Calculated properties

With PBEsol on rescaled r2SCAN geometries, we obtain for one additional He atom incorporated in an amorphous Ta36Si14N50 matrix (mean of the supercells, without zero-point correction) (remark: not checked against measurements; a cell of the glass isn't fully settled; the settled glass's own saddles weren't calculated, which makes the barrier unsure; for H in metallic glasses such barriers are mostly above the measured ones; a learned potential made the glass) an activation energy of permeation (per atom, from He gas) of 3.13 eV.
With PBEsol on rescaled r2SCAN geometries, we obtain for one additional He atom incorporated in an amorphous Ti35Si22N43 matrix (in one cell, at the highest saddle of the easiest endless path, with nearby atoms N 1.99, Ti 1.99, N 2.03, Ti 2.30, Ti 2.43 Å away, without zero-point energy) (remark: not checked against measurements; for H in metallic glasses such barriers are mostly above the measured ones; a learned potential made the glass) an activation energy of permeation (per atom, from He gas) of 2.53 eV.
Calculations on one additional Ar atom incorporated in an amorphous Ta2N matrix (mean of the supercells, without zero-point correction) with PBEsol on rescaled r2SCAN geometries (remark: not checked against measurements; the chain of hops may not join up in DFT; leaves out a cell with no converged saddle; for H in metallic glasses such barriers are mostly above the measured ones; a learned potential made the glass) yield an activation energy of permeation (per atom, from Ar gas) of 8.74 eV.
Calculations on one additional N atom incorporated in an amorphous Ta50N32O18 matrix (ZPE-uncorrected, 2.01, 2.02 and 2.10 Å from nearby tantalum atoms, at the highest TS of one cell's lowest-barrier percolating path) with RPBE on rescaled r2SCAN geometries (remark: not checked against measurements; a cell of the glass isn't fully settled; the settled glass's own saddles weren't calculated, which makes the barrier unsure; exchange with the host's own atoms wasn't searched, and may be easier; for H in metallic glasses such barriers are mostly above the measured ones; a learned potential made the glass) yield an activation energy of permeation (per atom, from N2 gas) of 0.54 eV.
Calculations on one additional S atom incorporated in an amorphous Ta4N5 matrix (single cell, transition state limiting the easiest percolating path, nearest neighbors N 1.60 Å and Ta 2.45, 2.47, 2.66, 2.92, 3.12 Å, ZPE not included) with r2SCAN (remark: not checked against measurements; for H in metallic glasses such barriers are mostly above the measured ones; a learned potential made the glass) yield an activation energy of permeation (per atom, from triplet S2 gas) of 2.82 eV.
With RPBE on rescaled r2SCAN geometries, we obtain for one additional C atom incorporated in an amorphous Ta4N matrix (in one cell, highest saddle point of the easiest endless diffusion path, with Ta neighbours at 2.01, 2.02, 2.11 and 2.20 Å, ZPE neglected) (remark: not checked against measurements; a cell of the glass isn't fully settled; the settled glass's own saddles weren't calculated, which makes the barrier unsure; for H in metallic glasses such barriers are mostly above the measured ones; a learned potential made the glass) an activation energy of permeation (per atom, from diamond) of 0.72 eV.
Calculations on one additional S atom incorporated in an amorphous WSi2 matrix (mean of the supercells, without zero-point correction) with r2SCAN (remark: not checked against measurements; for H in metallic glasses such barriers are mostly above the measured ones; a learned potential made the glass) yield an activation energy of permeation (per atom, from triplet S2 gas) of 2.62 eV.
With r2SCAN, we obtain for one additional He atom incorporated in an amorphous TaN matrix (one cell, migration-limiting saddle on the easiest endless route, neighbours Ta 1.81 Å, Ta 2.00 Å, N 2.08 Å, zero-point energy not included) (remark: not checked against measurements; for H in metallic glasses such barriers are mostly above the measured ones; a learned potential made the glass) an activation energy of permeation (per atom, from He gas) of 3.62 eV and an activation energy of diffusion of 2.73 eV.
With PBEsol on rescaled r2SCAN geometries, we obtain for an extra O atom in amorphous Ru50Zr50 (in one cell, at the highest saddle of the easiest endless path, with nearby atoms Zr 2.07, Zr 2.10, Ru 2.11, Ru 2.13 Å away, without zero-point energy) (remark: not checked against measurements; for H in metallic glasses such barriers are mostly above the measured ones; a learned potential made the glass) an activation energy of permeation (per atom, from triplet O2 gas) of -2.85 eV and an activation energy of diffusion of 1.79 eV.
With PBEsol on rescaled r2SCAN geometries, we obtain for an extra Cl atom in amorphous TaC (mean over cells, without zero-point energy) (remark: not checked against measurements; an unconverged hop may be higher; leaves out a cell with no converged saddle; for H in metallic glasses such barriers are mostly above the measured ones; a learned potential made the glass) an activation energy of permeation (per atom, from Cl2 gas) of 4.24 eV.
Calculations on one additional N atom incorporated in an amorphous Al60Ti40 matrix (in one cell, at the highest saddle of the easiest endless path, with nearby atoms Al 1.83, Ti 1.94, Ti 2.01, Ti 2.14, Ti 2.17 Å away, without zero-point energy) with PBEsol on rescaled r2SCAN geometries (remark: not checked against measurements; for H in metallic glasses such barriers are mostly above the measured ones; a learned potential made the glass) yield an activation energy of permeation (per atom, from N2 gas) of -1.17 eV and an activation energy of diffusion of 1.90 eV.
Calculations on one additional N atom incorporated in an amorphous Ta75Si25 matrix (single cell, transition state limiting the easiest percolating path, nearest neighbors Si 1.82 Å and Ta 2.12, 2.14, 2.36, 2.44, 2.65 Å, ZPE not included) with RPBE on rescaled r2SCAN geometries (remark: not checked against measurements; for H in metallic glasses such barriers are mostly above the measured ones; a learned potential made the glass) yield an activation energy of permeation (per atom, from N2 gas) of -0.01 eV.
With r2SCAN, we obtain for one additional B atom incorporated in an amorphous Ti60Ni40 matrix (mean of the supercells, without zero-point correction) (remark: not checked against measurements; the chain of hops may not join up in DFT; a learned potential made the glass) an activation energy of permeation (per atom, from α-rhombohedral B) of 0.37 eV.
With RPBE on rescaled r2SCAN geometries, we obtain for one additional Ar atom incorporated in an amorphous Ta4N5 matrix (mean of the supercells, without zero-point correction) (remark: not checked against measurements; a cell of the glass isn't fully settled; the settled glass's own saddles weren't calculated, which makes the barrier unsure; leaves out a cell with no converged saddle; for H in metallic glasses such barriers are mostly above the measured ones; a learned potential made the glass) an activation energy of permeation (per atom, from Ar gas) of 8.05 eV.
Calculations on an extra S atom in amorphous Ta36Si14N50 (in one cell, at the highest saddle of the easiest endless path, with nearby atoms Si 2.03, Ta 2.34, Ta 2.61, Ta 2.63 Å away, without zero-point energy) with r2SCAN (remark: not checked against measurements; a cell of the glass isn't fully settled; the settled glass's own saddles weren't calculated, which makes the barrier unsure; for H in metallic glasses such barriers are mostly above the measured ones; a learned potential made the glass) yield an activation energy of permeation (per atom, from triplet S2 gas) of 2.45 eV.